Simulation summary

We ran HSE06 ΔSCF on r²SCAN geometries on an In atom (neighbours O at 2.08, 2.12, 2.22 and 2.55 Å; H at 1.73 Å; nearest metal Zn at 3.09 Å; 1.73 Å from the defect) at an O vacancy holding two H (charge 0; as two H on metals; the missing O was bonded to 1 In, 1 Ga and 1 Zn; nearest metals Zn at 2.1 Å, In at 2.1 Å, Zn at 2.7 Å, Ga at 3.0 Å and Ga at 3.1 Å) in amorphous InGaZnO4 (cooled at 3 K/ps) (remark: not checked against measurements; a learned potential made the glass) and found that its In 3d core-level binding energy shift relative to the In average in the defect-free film is 0.01 eV.